We ran LDA on HfS4V (space group P-3m1, #164) (remark: doubtful: it includes the strain energy of another functional's geometry) and found that its formation enthalpy is -1.29 eV per atom.
We ran TPSS on Ga2AsSb (space group R3m) (remark: doubtful: it includes the strain energy of another functional's geometry) and found that its formation enthalpy is -0.20 eV per atom.
We ran PET-MAD-S 1.6 (machine-learned potential) on C3Pb2Si3Sn2 (space group P3m1, #156) (remark: doubtful: it includes the strain energy of another functional's geometry) and found that its formation enthalpy is 0.39 eV per atom.
We ran PBEsol on CHg3Sc (space group Pm-3m, #221) and found that its formation enthalpy is 0.54 eV per atom.